DFT results

When Ga2 Ge2 S5 (P-3m1) is calculated with PBE (remark: doubtful: it includes the strain energy of another functional's geometry), the E_f is -0.4 eV per atom. We ran PBE on Ni1 Si2 Ti1 (Pmn21) and found that its E_f is -0.5 eV per atom. When B2 N1 Sb1 (C2/m) is calculated with rVV10, the E_f is 0.1 eV per atom. We ran PBE+U on Ba5 Mn6 O18 Sr1 (P-6m2) and found that its E_f is -2.5 eV per atom. When Hf4 N5 Ti1 (I4/mmm) is calculated with PET-MAD-S 1.6 (machine-learned potential), the E_f is -1.9 eV per atom. When As1 Bi1 Pd2 (P-6m2) is calculated with PET-OMAD-S (machine-learned potential), the E_f is -0.3 eV per atom. When Al1 As4 B3 (Pmm2) is calculated with r2SCAN (remark: doubtful: it includes the strain energy of another functional's geometry), the E_f is 0.3 eV per atom. We ran MACE-MPA-0 (machine-learned potential) on Si9 Sn1 (I-4m2) and found that its E_f is 0.1 eV per atom. When Fe2CoSi (P4/mmm) is calculated with PBE, the E_f is -0.3 eV per atom. When Cu1 O2 Sn1 (P4mm) is calculated with MACE-MPA-0 (machine-learned potential) (remark: doubtful: it includes the strain energy of another functional's geometry), the E_f is -0.9 eV per atom. We ran PBE on Ir4 Ta1 Ti1 (F-43m) and found that its E_f is -0.3 eV per atom. When Hf1 Nb1 Si4 W2 (Pmm2) is calculated with PBE, the E_f is -0.2 eV per atom. We ran PBEsol on Ca1 Co2 O6 Zr1 (P4/mmm) and found that its E_f is -2.0 eV per atom. When a nanosheet of Bi3 Sb1 Te6 is calculated with MACE-MPA-0+D3(BJ) (machine-learned potential), the E_f is -0.1 eV per atom. We ran PBE+D3(BJ) on Cd1 Mg1 S1 Se1 (P3m1) (remark: doubtful: it includes the strain energy of another functional's geometry) and found that its E_f is -1.0 eV per atom. We ran PET-MAD-S 1.6 (machine-learned potential) on C1 N1 Nb1 Ta1 (R3m) and found that its E_f is -1.0 eV per atom. We ran LDA on Ga2 O2 Se1 (I4/mmm) and found that its E_f is -1.2 eV per atom. When C6 Hf3 Nb1 Ta2 (C2/m) is calculated with PET-MAD-S 1.6 (machine-learned potential), the E_f is -0.9 eV per atom. When Hf1 N4 Nb3 (R-3m) is calculated with PBEsol, the E_f is -1.4 eV per atom. We ran PBEsol on Au4 Pt1 (Im-3m) and found that its E_f is 0.5 eV per atom. We ran PBEsol on 3R-CuAlO2 and found that its E_f is -2.1 eV per atom. When Pt1 Sn8 Zn1 (C222) is calculated with r2SCAN, the E_f is 0.0 eV per atom. We ran MACE-MPA-0 (machine-learned potential) on As1 Ga2 In1 N2 (I-4m2) and found that its E_f is -0.1 eV per atom. When C1 Mo1 V1 (P3m1) is calculated with PBE, the E_f is -0.3 eV per atom.